- Nb2TaN3 (space group Immm, no. 71): DFT (r2SCAN) volume 10.7 Å³ per atom
- ruthenium(IV) oxide (space group P4_2/mnm, no. 136): rSCAN (remark: doubtful: it includes the strain energy of another functional's geometry) formation energy -1.18 eV per atom [experiment: formation enthalpy = -305 kJ/mol (tetragonal, 298 K)]